Crystal, Symmetry, Theory, Result
Au5GeBi2, #8, DFT (r2SCAN), size of the Bi NMR quadrupolar coupling CQ 185 MHz; highest nuclear quadrupole resonance frequency of bismuth 30.2 MHz
TiNb2Te6, C2/m, r2SCAN+rVV10, size of the Nb NMR quadrupolar coupling CQ 54.5 MHz; highest nuclear quadrupole resonance frequency of niobium 8.97 MHz